Within r2SCAN, the (100) surface of barium tungsten nitride (Ba₂W₂N₅) in No. 14 is found to have a surface energy of 0.65 J/m2.
Cs₃IO₅ in No. 63 was studied in r2SCAN, where its net moment equals 0.00 μB/atom.